Computed values

Formula; Space group; Functional; Shear modulus [GPa]; Young's modulus [GPa]
AcN2; C2/c, no. 15; r²SCAN; 43; 113
ThSiSeS3; C2, no. 5; r²SCAN; 26; 66